Y₃InO [Pm3̄m, #221] / DFT-r2SCAN / cell parameter a 4.771 Å / density 6.077 g/cc / avg. NN distance rNN 2.583 Å / avg. distance from In to its 12 NNs 3.374 Å